Computed values

mBJ run on In2S2Se (space group Imm2) finished: mean electron mass = 0.27 electron masses
HSE run on HfPdCu4 (space group F-43m) finished: bulk modulus = 155 GPa
PBE0-1/3 run on potassium gallium sulfide (KGaS3) (space group Cmc21) finished: calculated band gap = 2.78 eV
MACE-MPA-0 (machine-learned potential) run on CdTa2O6 (cadmium metatantalate) (space group Imm2) (remark: without LO-TO splitting) finished: top optical phonon = 890 cm⁻¹
r²SCAN run on hafnium titanium tin carbide (HfTiSn2C4) (space group P3m1) finished: volume = 15.3 Å³ per atom
r2SCAN+D3(BJ) run on lutetium lead iodide (Lu2PbI2) (space group R-3m), -2.25% biaxial strain in the (0001) plane finished: lowest optical phonon at the zone centre (negative if imaginary) = 56.53 cm⁻¹
GGA-PBEsol run on manganese silver gold sulfide (MnAg2AuS4) (space group I-42m), -0.5% biaxial strain in the (001) plane finished: calculated band gap = 0.00 eV
MACE-MPA-0 (machine-learned potential) run on Ba2Sr2AsSbCl2 (space group P2/m) finished: energy of formation = -1.65 eV per atom
r²SCAN run on barium copper arsenide (BaCu4As2) (space group Cmmm) finished: longest distance from Ba to its first shell of neighbours = 3.737 Å
TASK run on FeCo4Pd intermetallic (space group P3m1) finished: net moment = 1.79 μB per atom
SevenNet-l3i5 (machine-learned potential) run on Na4OBrI (space group I4mm) (remark: without LO-TO splitting) finished: top optical phonon = 366 cm⁻¹
DFT-LDA run on WPt2Al intermetallic (space group P4/mmm) finished: density of states within about 0.2 eV of the Fermi level = 0.657 states/eV per atom, mean Fermi velocity = 4.391 10⁵ m/s